Calculated properties

## KNbO6Y2 [C2/m, #12]
WC results
remark: doubtful: it includes the strain energy of another functional's geometry
formation energy: -3.09 eV per atom

## full-Heusler AlCo2Mn, +2.4% biaxial strain in (111), no Poisson relaxation
PBEsol+DMFT results
largest lasting moment of a d shell in the paramagnet: 3.336 μB
largest instantaneous moment of a d shell: 3.541 μB